DFT (r2SCAN) gives an O atom (bonded to 3 In and 1 Zn; 2.50 Å from the defect) at an O vacancy holding two H (charge +2; as one H on metal and a hydroxyl; the missing O was bonded to 1 In and 3 Zn; nearest metals In at 1.9 Å, Zn at 2.2 Å, Zn at 2.2 Å, Zn at 2.3 Å and In at 3.3 Å) in In-Zn-O in the amorphous phase (In:Zn at. ratio 1:3) (remark: such values missed their lab check; a learned potential made the glass) a C_Q(¹⁷O) of 3.13 MHz and a quadrupole asymmetry parameter η of 0.56.
LAK on r²SCAN geometries predicts that an O atom (bonded to 1 In and 2 Ga at 1.84 to 2.11 Å) in amorphous In-Ga-Zn oxide (In:Ga:Zn = 1:1:2) (defect-free, quenched sample 7) (remark: such values missed their lab check; a learned potential made the glass) has a C_Q(¹⁷O) of 5.52 MHz.
HSE06 on r²SCAN geometries gives an O atom (bonded to 1 In and 3 Zn; 2.96 Å from the defect) at an O vacancy holding two H (charge 0; as two H on metals; the missing O was bonded to 1 In, 1 Ga and 2 Zn; nearest metals Ga at 1.6 Å, Zn at 1.9 Å, In at 2.5 Å, Zn at 2.7 Å and Zn at 3.4 Å) in a-In–Ga–Zn–O with cation ratio In:Ga:Zn = 4:2:3 (remark: such values missed their lab check; a learned potential made the glass) a C_Q(¹⁷O) of 1.80 MHz.
DFT (r2SCAN) gives an O atom (bonded to 4 In; 2.66 Å from the defect) at an O vacancy (charge 0; the missing O was bonded to 4 In; nearest metals In at 1.8 Å, In at 1.9 Å, In at 2.2 Å, In at 2.9 Å and In at 3.5 Å) in am-In₂O₃ (remark: such values missed their lab check; a learned potential made the glass; it may ionize in a larger cell; the sign means little, as η is near 1) a C_Q(¹⁷O) of 2.31 MHz and a quadrupole asymmetry parameter η of 0.98.
HSE06 on r²SCAN geometries gives an O atom (bonded to 3 In and 1 Zn; 3.99 Å from the defect) at an O vacancy (charge 0; the missing O was bonded to 3 In; nearest metals In at 1.8 Å, In at 1.9 Å, In at 2.4 Å, Zn at 3.0 Å and In at 3.8 Å) in In-Zn-O in the amorphous phase (In:Zn at. ratio 5:1) (remark: such values missed their lab check; a learned potential made the glass) a C_Q(¹⁷O) of 1.54 MHz.
HSE06 on r²SCAN geometries gives an O atom (bonded to 2 In and 2 Zn; 3.77 Å from the defect) at an O vacancy with one H 4.0 Å away (charge -1; as H on metal; the missing O was bonded to 2 Ga and 2 Zn; the metals nearest to the vacant site are Ga at 1.3 Å, Zn at 1.8 Å, Zn at 2.0 Å, Zn at 3.1 Å and Ga at 3.6 Å) in a-In–Ga–Zn–O with cation ratio In:Ga:Zn = 1:3:6 (remark: such values missed their lab check; a learned potential made the glass; metals trap two of the electrons, and in HSE06 such forms are almost never as stable as charge +1; includes a lasting rearrangement of the glass) a C_Q(¹⁷O) of 3.37 MHz.
HSE06 on r²SCAN geometries predicts that an O atom (bonded to 4 In; 3.36 Å from the defect) at an O vacancy holding two H (charge +2; as one H on metal and a hydroxyl; the missing O was bonded to 2 Ga and 1 Zn; nearest metals Ga at 1.8 Å, Zn at 1.9 Å, Ga at 2.8 Å, Ga at 3.2 Å and In at 3.5 Å) in a-In–Ga–Zn–O with cation ratio In:Ga:Zn = 10:1:1 (remark: such values missed their lab check; a learned potential made the glass; the sign means little, as η is near 1) has a C_Q(¹⁷O) of 1.79 MHz.
HSE06 on r²SCAN geometries predicts that an O atom (bonded to 1 In, 1 Ga and 1 Zn; 3.40 Å from the defect) at interstitial H (charge +1; as a hydroxyl; nearest metals In at 2.6 Å, Ga at 2.6 Å, In at 2.7 Å, In at 3.1 Å and In at 3.2 Å) in a-In–Ga–Zn–O with cation ratio In:Ga:Zn = 2:1:3 (remark: such values missed their lab check; a learned potential made the glass; includes a lasting rearrangement of the glass) has a C_Q(¹⁷O) of 5.43 MHz.
HSE06 on r²SCAN geometries gives an O atom (bonded to 3 In; 2.93 Å from the defect) at interstitial H (charge +1; as a hydroxyl; nearest metals Ga at 2.3 Å, In at 2.4 Å, In at 2.6 Å, Ga at 2.7 Å and In at 2.9 Å) in In-Ga-O in the amorphous phase (In:Ga at. ratio 1:2) (remark: such values missed their lab check; a learned potential made the glass) a C_Q(¹⁷O) of 3.25 MHz.
LAK on r²SCAN geometries gives an O atom (bonded to 2 In and 1 Ga; 2.96 Å from the defect) at an O vacancy holding one H (charge -1; as H on metal; the missing O was bonded to 1 In and 2 Ga; nearest metals Ga at 1.3 Å, Ga at 2.0 Å, In at 2.2 Å, Ga at 3.5 Å and Ga at 3.6 Å) in In-Ga-O in the amorphous phase (In:Ga at. ratio 1:5) (remark: such values missed their lab check; a learned potential made the glass; metals trap two of the electrons, and in HSE06 such forms are almost never as stable as charge +1) a C_Q(¹⁷O) of 5.16 MHz.
DFT (r2SCAN) predicts that an O atom (bonded to 1 In and 3 Ga; to 3 Ga without the defect; 3.64 Å from the defect) at an O vacancy holding one H (charge -1; as H on metal; the missing O was bonded to 2 In and 2 Ga; nearest metals In at 1.6 Å, In at 2.0 Å, Ga at 2.2 Å, Ga at 3.0 Å and Ga at 3.3 Å) in amorphous In-Ga oxide (In:Ga = 2:1) (remark: such values missed their lab check; a learned potential made the glass; it may ionize in a larger cell; metals trap two of the electrons, and in HSE06 such forms are almost never as stable as charge +1; includes a lasting rearrangement of the glass) has a C_Q(¹⁷O) of -3.34 MHz and a quadrupole asymmetry parameter η of 0.56.
LAK on r²SCAN geometries gives an O atom (of a hydroxyl; neighbours In at 2.22 Å (which has 6 O), In at 2.25 Å (6 O), In at 2.37 Å (6 O); H at 0.983 Å; 0.98 Å from the defect) at interstitial H (charge +1; as a hydroxyl; nearest metals In at 2.7 Å, In at 2.8 Å, Zn at 2.8 Å, In at 2.9 Å and In at 3.1 Å) in In-Zn-O in the amorphous phase (In:Zn at. ratio 2:1) (remark: such values missed their lab check; a learned potential made the glass) a C_Q(¹⁷O) of -6.01 MHz and a quadrupole asymmetry parameter η of 0.49.
HSE06 on r²SCAN geometries predicts that an O atom (bonded to 2 In and 1 Zn; 2.89 Å from the defect) at an O vacancy with one H 2.5 Å away (charge -1; as H on metal; the missing O was bonded to 3 In and 1 Zn; the metals nearest to the vacant site are In at 1.6 Å, In at 1.8 Å, Zn at 2.7 Å, In at 2.7 Å and In at 3.3 Å) in a-In–Ga–Zn–O with cation ratio In:Ga:Zn = 5:1:3 (remark: such values missed their lab check; a learned potential made the glass; metals trap two of the electrons, and in HSE06 such forms are almost never as stable as charge +1) has a C_Q(¹⁷O) of 5.61 MHz.
HSE06 on r²SCAN geometries predicts that an O atom (bonded to 1 Ga and 3 Zn; 3.04 Å from the defect) at interstitial H (charge -1; as H on metal; nearest metals Zn at 1.7 Å, Zn at 1.8 Å, Zn at 2.7 Å, Zn at 3.0 Å and Zn at 3.3 Å) in Ga-Zn-O in the amorphous phase (Ga:Zn at. ratio 1:2) (remark: such values missed their lab check; a learned potential made the glass; usually not the lowest form at this charge; includes a lasting rearrangement of the glass; the sign means little, as η is near 1) has a C_Q(¹⁷O) of 3.49 MHz.
LAK on r²SCAN geometries gives an O atom (bonded to 3 Ga; 2.71 Å from the defect) at an O vacancy with one H 3.0 Å away (charge -1; as H on metal; the missing O was bonded to 3 Ga; the metals nearest to the vacant site are Ga at 1.0 Å, Ga at 1.8 Å, Ga at 2.5 Å, Ga at 3.0 Å and Ga at 3.2 Å) in am-Ga₂O₃ (remark: such values missed their lab check; a learned potential made the glass; metals trap two of the electrons; includes a lasting rearrangement of the glass) a C_Q(¹⁷O) of 5.49 MHz.
LAK on r²SCAN geometries predicts that an O atom (bonded to 1 Ga and 2 Zn; 2.87 Å from the defect) at an O vacancy (charge 0; the missing O was bonded to 1 Ga and 3 Zn; nearest metals Zn at 1.5 Å, Zn at 1.6 Å, Zn at 1.6 Å, Ga at 2.6 Å and Zn at 3.2 Å) in Ga-Zn-O in the amorphous phase (Ga:Zn at. ratio 1:5) (remark: such values missed their lab check; a learned potential made the glass; the sign means little, as η is near 1) has a C_Q(¹⁷O) of 4.61 MHz.
LAK on r²SCAN geometries gives an O atom (bonded to 1 In and 2 Ga; 3.71 Å from the defect) at an O vacancy with one H 3.7 Å away (charge -1; as H on metal; the missing O was bonded to 1 In and 2 Ga; the metals nearest to the vacant site are In at 1.5 Å, In at 2.0 Å, In at 2.4 Å, In at 3.3 Å and Ga at 3.3 Å) in In-Ga-O in the amorphous phase (In:Ga at. ratio 1:1) (remark: such values missed their lab check; a learned potential made the glass; it may ionize in a larger cell; metals trap two of the electrons, and in HSE06 such forms are almost never as stable as charge +1) a C_Q(¹⁷O) of 5.01 MHz.
DFT (r2SCAN) gives an O atom (bonded to 1 In, 1 Ga and 2 Zn; 2.90 Å from the defect) at interstitial H (charge -1; as a hydroxyl; nearest metals Zn at 2.4 Å, Zn at 2.4 Å, Zn at 2.4 Å, Ga at 2.6 Å and In at 2.7 Å) in a-In–Ga–Zn–O with cation ratio In:Ga:Zn = 5:1:6 (remark: such values missed their lab check; a learned potential made the glass; it may ionize in a larger cell; metals trap two of the electrons, and in HSE06 such forms are almost never as stable as charge +1; includes a lasting rearrangement of the glass) a C_Q(¹⁷O) of 2.64 MHz and a quadrupole asymmetry parameter η of 0.40.
HSE06 on r²SCAN geometries predicts that an O atom (bonded to 2 Ga and 1 Zn; 3.82 Å from the defect) at an O vacancy (charge 0; the missing O was bonded to 1 In, 2 Ga and 1 Zn; nearest metals In at 1.6 Å, Ga at 2.0 Å, Zn at 2.1 Å, Ga at 2.2 Å and Zn at 3.6 Å) in a-In–Ga–Zn–O with cation ratio In:Ga:Zn = 1:3:2 (remark: such values missed their lab check; a learned potential made the glass) has a C_Q(¹⁷O) of 6.24 MHz.
LAK on r²SCAN geometries gives an O atom (of a hydroxyl; neighbours Zn at 2.03 Å (which has 4 O), Zn at 2.12 Å (5 O), In at 2.37 Å (5 O); H at 0.968 Å; 0.97 Å from the defect) at interstitial H (charge -1; as a hydroxyl; nearest metals Zn at 2.5 Å, Zn at 2.6 Å, In at 2.8 Å, Ga at 2.9 Å and Zn at 3.1 Å) in amorphous InGaZnO4 of low density (5.24 g/cm³) (remark: such values missed their lab check; a learned potential made the glass; the structure isn't a minimum in HSE06; metals trap two of the electrons, and in HSE06 such forms are almost never as stable as charge +1) a C_Q(¹⁷O) of -6.63 MHz and a quadrupole asymmetry parameter η of 0.65.
LAK on r²SCAN geometries predicts that an O atom (bonded to 1 In and 2 Ga; 2.71 Å from the defect) at interstitial H (charge +1; as a hydroxyl; nearest metals Ga at 2.4 Å, Ga at 2.6 Å, In at 2.7 Å, Ga at 2.8 Å and Ga at 3.0 Å) in a-In–Ga–Zn–O with cation ratio In:Ga:Zn = 2:3:1 (remark: such values missed their lab check; a learned potential made the glass) has a C_Q(¹⁷O) of 3.86 MHz.
r²SCAN with semicore states gives an O atom (bonded to 3 In at 2.05 to 2.13 Å) in In-Ga-O in the amorphous phase (In:Ga at. ratio 3:1) (quenched, defect-free, sample ID 6) (remark: such values missed their lab check; a learned potential made the glass) a C_Q(¹⁷O) of 4.74 MHz.
r²SCAN with semicore states predicts that an O atom (bonded to 1 In and 3 Zn at 1.98 to 2.08 Å) in In-Zn-O in the amorphous phase (In:Zn at. ratio 1:2) (quenched, defect-free, sample ID 4) (remark: such values missed their lab check; a learned potential made the glass) has a C_Q(¹⁷O) of 3.49 MHz.
DFT (r2SCAN) gives an O atom (bonded to 2 In and 1 Ga; 2.45 Å from the defect) at interstitial H (charge -1; as H on metal; nearest metals Ga at 1.6 Å, Zn at 1.8 Å, In at 2.5 Å, Zn at 2.7 Å and Ga at 3.1 Å) in a-In–Ga–Zn–O with cation ratio In:Ga:Zn = 4:1:1 (remark: such values missed their lab check; a learned potential made the glass; usually not the lowest form at this charge; includes a lasting rearrangement of the glass) a C_Q(¹⁷O) of 5.09 MHz and a quadrupole asymmetry parameter η of 0.41.